{"formula": "tetragonal rutile SnO2", "case": "Mo incorporated on the Sn sublattice, 1 in 8", "xc": "mBEEF", "remark": "doubtful: it includes the strain energy of another functional's geometry", "substitution energy [eV]": -0.1}
{"formula": "FeAl6", "sg": "Cmcm", "case": "Mn incorporated on the Fe sublattice, 1 in 4", "xc": "hybrid DFT (HSE06)", "substitution energy [eV]": 0.6}
{"formula": "Sr3Nb4O12", "sg": "Im-3", "case": "W incorporated on the Nb sublattice, 1 in 8", "xc": "vdW-DF2", "substitution energy [eV]": 2.3}
{"formula": "ScOBr", "case": "Ti substituting for Sc in a sheet, 1 in 8", "xc": "hybrid DFT (HSE06)", "substitution energy [eV]": 1.8}
{"formula": "Hf3CSb", "sg": "Cmcm", "case": "O incorporated on the C sublattice, 1 in 6", "xc": "DFT (r2SCAN)", "substitution energy [eV]": -2.4}
{"formula": "BaMgSiS4", "sg": "P21/m", "case": "Rb incorporated on the Ba sublattice, 1 in 4", "xc": "AM05", "remark": "doubtful", "substitution energy [eV]": 2.7}
{"formula": "tetragonal YSi2", "case": "Hf incorporated on the Y sublattice, 1 in 10", "xc": "rev-vdW-DF2", "remark": "doubtful: it includes the strain energy of another functional's geometry", "substitution energy [eV]": 1.2}
{"formula": "Zr2Si", "sg": "I4/mcm", "case": "vanadium incorporated on the Zr sublattice, 1 in 16", "xc": "DFT (PBEsol)", "substitution energy [eV]": 1.1}
{"formula": "AgCu2Al4", "sg": "I4mm", "case": "Zn substituting for Cu (next to 8 Al and 4 Cu), 1 in 10", "xc": "PET-OMat-S (machine-learned potential)", "substitution energy [eV]": 0.4}
{"formula": "Ba2Ir3O9", "sg": "I23", "case": "F incorporated on the O sublattice (site 1 of 2), 1 in 18", "xc": "DFT (r2SCAN)", "substitution energy [eV]": -1.3}
{"formula": "K2CuVS4", "sg": "Fddd", "case": "Cl substituting for S, 1 in 16", "xc": "PET-OMat-S (machine-learned potential)", "substitution energy [eV]": -0.5}
{"formula": "CaCr2HfO6", "sg": "R3", "case": "Mn incorporated on the Cr sublattice (site 1 of 2), 1 in 8", "xc": "DFT (r2SCAN)", "substitution energy [eV]": 1.1}